formula	system	functional	remark	result
Hf impurity at the coincidence interface of (110)-oriented Mo and (0001)-oriented Ru	most open Mo site substituted, 1 solute/1.05 nm², supercell of 15:16 surface cells, relative rotation 24.7°, strain in Ru 3% and 0.9%	r²SCAN	not checked against measurements; an idealized interface, with no sites tried inside the Ru	ΔE_seg (bulk Mo substitutional reference, negative = exothermic segregation) -0.24 eV
argon at the Σ13 (510)[001] symmetric tilt boundary of body-centered cubic Mo	A = 0.76 nm² per solute	RPBE	the same calculation in r2SCAN missed its lab check	segregation energy at the preferred site with respect to the substitutional position in bulk Mo (negative = exothermic) -2.10 eV
Ge atom at the Mo/Ta coincidence interface with Mo(110) ∥ bcc Ta(110)	one solute atom per 0.63 nm², with Ta strained 1.1% and 1.1% to fit a 9:8 surface-cell match at 19.5° rotation	RPBE	not checked against measurements; an idealized interface, with no sites tried inside the Ta; an atom of the conductor has entered the other material	segregation energy at the preferred site with respect to the substitutional position in bulk Mo (negative = exothermic) -0.79 eV
As at the coincidence-site interface joining Mo(001) to TiN(001)	on the most open Mo position, 1 solute per 0.79 nm², 8:9 surface-cell ratio, 45° in-plane rotation, TiN under -0.7% and -0.7% strain	r²SCAN	not checked against measurements; an idealized interface, with no sites tried inside the TiN	ΔE_seg (bulk Mo substitutional reference, negative = exothermic segregation) 0.14 eV
Mo(110)/double-layer graphene coincidence interface containing Al	solute on the most open Mo site, 1.12 nm² per solute atom, 16:22 surface-cell match, 6.2° rotation, graphene strain -0.1% and -2.6%	r²SCAN+rVV10	not checked against measurements; an idealized interface, with no sites tried inside the graphene	ΔE_seg (bulk Mo substitutional reference, negative = exothermic segregation) -0.69 eV